Simulation summary

[RPBE] cubic InB3P4 (P-43m, No. 215): calculated band-gap energy = 0.00 eV
[DFT-PBE] tetragonal ZrOS (P4/nmm, No. 129) (remark: without LO-TO splitting): highest phonon wavenumber at q = 0 (without LO–TO splitting) = 550 1/cm